{"compound": "the transition state of the gas-phase reaction Al(CH3CH(CH3)O)(CH3)2 + HOSiH2OSiH2OH → Al(OSiH2OSiH2OH)(CH3)2 + CH3CH(CH3)OH", "system": "singlet path; path: proton relay through the neighboring OH; second reactant: a molecular model of a pair of neighbouring silanols; surface modeled: silica", "method": "ωB97X-D3(BJ)", "breaking Al–O bond length [angstrom]": 1.85, "Mayer bond order (MBO) of the Al–O bond being broken": 0.69, "H-O distance (shorter breaking bond) [Å]": 1.09, "H-O Mayer bond order (shorter breaking bond)": 0.63, "H-O distance (longer breaking bond) [Å]": 1.24, "H-O Mayer bond order (longer breaking bond)": 0.47}
{"compound": "the reaction HCOOH* → CHOH* + O* on Ru(10-11)", "method": "harmonic transition-state theory on rev-vdW-DF2", "remark": "this method missed its lab check on barriers", "log10 k_fwd (s⁻¹) at 200 °C": 7.7, "log10 k_fwd (s⁻¹) at 300 °C": 8.8, "log10 k_fwd (s⁻¹) at 400 °C": 9.5, "log10 of the reverse rate constant in s⁻¹ at 300 °C, per site at unit coverages": 1.9, "base-10 logarithm of the reactive sticking coefficient at 300 °C": -0.3}
{"compound": "CH3NH2* → CH3NH* + H* on the Si-terminated C54-TiSi2(111) surface", "method": "rev-vdW-DF2", "transition-state N–H bond length for the bond being broken [angstrom]": 1.42, "ν_imag of the transition state (magnitude, slab frozen) [cm⁻¹]": 1182, "Bader charge on the adsorbate in the transition state (net) [e]": -0.54, "E_ZPE(TS) − E_ZPE(IS) [eV]": -0.19}
{"compound": "gas-phase dissociation SiMe3(vinyl) → SiMe3 + C2H3", "method": "r2SCAN-D4//ωB97X-D3(BJ)", "remark": "not checked against measurements", "bond strength (BDE, 0 K) [eV]": 3.95}
{"compound": "amorphous In-Ga oxide (In:Ga = 1:5)", "system": "O atom (neighbours Ga at 1.85 Å (which has 4 O), Ga at 1.90 Å (3 O), Ga at 1.96 Å (5 O); 3.2 Å from the defect) at an O vacancy holding one H (charge 0; as H on metal; the missing O was bonded to 1 In and 3 Ga; nearest metals Ga at 1.9 Å, Ga at 2.1 Å, In at 2.3 Å, Ga at 2.3 Å and In at 3.5 Å)", "method": "r2SCAN", "remark": "a learned potential made the glass; it may ionize in a larger cell; this form is never the stable one in HSE06", "site-projected s spin magnetisation (PAW sphere) [electrons]": 0.012, "p-projected spin density integrated over the atomic PAW sphere [electrons]": 0.042}
{"compound": "amorphous SiN:H network in which H makes up 20% of the atoms (Si44N62H26 cell)", "system": "one Ar atom, at one cell's bottleneck, in a ring of 9 Si and 9 N atoms, centred 1.69 Å from the nearest atom of the undisturbed glass, closest contact Ar to H 2.23 Å, at the transition state", "method": "r2SCAN+rVV10", "remark": "the glass is a bond-switching model", "largest harmonic wavenumber of the guest species with the host immobilized [cm⁻¹]": 260, "2nd highest harmonic frequency of the guest (host atoms fixed) [cm⁻¹]": 190}
{"compound": "single gas-phase pair of neutral Sc and Nb atoms", "system": "lowest electronic state found, relative to the separate atoms", "method": "scalar-relativistic r2SCAN", "remark": "not checked against measurements", "interaction potential at an internuclear distance of 0.25 Å [eV]": 9067.8, "interaction potential at an internuclear distance of 0.3 Å [eV]": 6007.9, "interaction potential at an internuclear distance of 0.35 Å [eV]": 4118.7, "interaction potential at an internuclear distance of 0.4 Å [eV]": 2841.1, "interaction potential at an internuclear distance of 0.45 Å [eV]": 2032.3, "interaction potential at an internuclear distance of 0.5 Å [eV]": 1497.8}
{"compound": "wurtzite GaN", "system": "interstitial fluorine atom paired with an interstitial fluorine atom, charge -1, spin 1/2, about Cs symmetry, nucleus: N with 4 Ga at 1.92 to 1.97 Å, 2.76 Å from the atom with the most spin", "method": "DD-PBE0 on HSE06 geometries", "isotropic hyperfine parameter A_iso of ¹⁴N [MHz]": 1.95, "nitrogen-14 anisotropic hyperfine parameter (A∥ − a)/2 [MHz]": 1.21, "CQ(¹⁴N) [MHz]": -0.63, "site spin magnetisation (Voronoi-cell integration) [electrons]": 0.017}
{"compound": "gas-phase reaction WCl5 + Si(CH3)(OSiH3)3 → W(CH3)Cl4 + SiCl(OSiH3)3", "system": "second reactant: a molecular model of a methyl; surface modeled: a low-k organosilicate", "method": "PW6B95-D3(BJ)//ωB97X-D3(BJ)", "remark": "not checked against measurements; strong spin-orbit coupling is left out", "enthalpy of the doublet transition state relative to the separated reactants at 298 K [kJ mol⁻¹]": 135.8}
{"compound": "alpha-quartz SiO2", "system": "lead-for-silicon substitution, charge 0", "method": "r2SCAN", "remark": "such values missed their lab check; the frozen core may make Si's shifts 10 to 20% too large", "initial-state Si 2p core-level binding-energy shift relative to the perfect crystal (single atom 3.2 Å from the defect center, lower value of the 2 inequivalent sites at that distance) [eV]": -0.18, "Si 2p BE(defective) − BE(pristine), initial state only, single atom, higher-valued of 2 kinds of site at 3.2 Å from the defect centre [eV]": -0.11, "initial-state chemical shift of the Si 2p binding energy with respect to the defect-free host, averaged over 2 atoms located 3.3 Å from the center of the defect [eV]": -0.16}
{"compound": "the gas-phase dissociative ionization e⁻ + CF3COMe → CF3 + CH3CO⁺ + 2 e⁻", "system": "parent molecule: 1,1,1-trifluoroacetone", "method": "PBE0-D3(BJ)//ωB97X-D3(BJ)", "thermochemical reaction threshold ΔE(0 K) [eV]": 10.49}
{"compound": "excess Sn atom in non-crystalline W4N", "system": "relaxed from the largest voids, mean over sites", "method": "r2SCAN", "remark": "a learned potential made the glass", "Bader effective charge of Sn at its stable site, positive for electron loss [e]": 0.11, "volume assigned to tin at rest by Bader partitioning of the charge density [Å^3]": 17.0, "local magnetic moment of Sn in the relaxed position [Bohr magnetons]": 0.0, "d_min(Sn–X) at rest, X = any neighbouring atom [angstrom]": 2.46}
{"compound": "gas-phase reaction P(SiMe3)Cl2 → PCl2 + SiMe3", "method": "a collision-limit estimate on r2SCAN-D4//PBE0-D3(BJ)", "remark": "not checked against measurements", "upper limit of log10 k∞ (k∞ in s⁻¹) at 200 °C": -9.4, "upper limit of log10 k∞ (k∞ in s⁻¹) at 300 °C": -4.5, "upper limit of log10 k∞ (k∞ in s⁻¹) at 400 °C": -1.0}
{"compound": "alpha-As2Se3", "system": "interstitial ruthenium atom, in the growth that favours it most, with chemical potentials relative to the elements of -1.39 eV for Ru", "method": "r2SCAN+rVV10 with HSE06 band edges", "remark": "a lower state may be missing; not checked against measurements", "formation energy with the Fermi level at midgap [eV]": 2.53}
{"compound": "monoclinic HfO2", "space_group": "P21/c", "system": "Ti on Hf's site, net spin 1 μB at charge +1 and 0 μB at charge 0", "method": "HSE06", "remark": "from an extrapolated curve; such values missed their lab check", "ΔE_rel at q = +1, initial geometry q = 0 [eV]": 1.07, "S (q = +1, from the q = 0 geometry)": 30}
{"compound": "one Cr atom on free-standing monolayer 1T-HfSe2 with two Se vacancies, one in each face and as close as they can be", "system": "where it lands, in a periodic sheet of 46 atoms", "method": "r2SCAN+rVV10", "remark": "the spin state depends on the k-mesh", "HOMO level, with the atom-side vacuum level as zero [eV]": -4.76, "lowest unoccupied eigenvalue aligned to the electrostatic vacuum potential on the atom's side [eV]": -4.64}